First-principles data

Pt1 Se2 Te2 V1 (space group #10) / PBE+D3(BJ) / crystallographic density D<sub>x</sub> 8.068 g/cc / nearest-neighbor distance averaged over all atoms 2.584 Å / lattice parameter a 5.584 Å / b lattice parameter 3.639 Å / c-axis lattice parameter 6.682 Å / lattice parameter β (conventional cell) 92.17 deg
Ta<sub>3</sub>Si<sub>4</sub>C<sub>5</sub>Ge<sub>2</sub> (space group Cm, no. 8) / DFT-PBEsol / crystallographic density D<sub>x</sub> 8.311 g/cc / nearest-neighbor distance averaged over all atoms 1.974 Å / lattice parameter a 12.32 Å / b lattice parameter 3.093 Å / c-axis lattice parameter 9.049 Å / lattice parameter β (conventional cell) 94.24 deg